Simulation summary

Task: estimate the PBEsol result for Fr4NaAg3S4 (space group C2/m).
Answer: aggregate shear-wave velocity VS 1.036 km s⁻¹ and elastic Debye temperature θD 106.7 K